At the r²SCAN level, monoclinic CoGe₂Pd (space group P2₁/c, No. 14) ((2,2) superlattice) shows an average distance from Pd to its 10 nearest neighbors of 2.707 Å and an average distance from Co to its 10 nearest neighbors of 2.582 Å.
At the r²SCAN level, monoclinic CoPdSi₂ (space group P2₁/m, No. 11) ((1,1) superlattice) shows an average distance from Pd to its 10 nearest neighbors of 2.618 Å and an average distance from Co to its 10 nearest neighbors of 2.509 Å.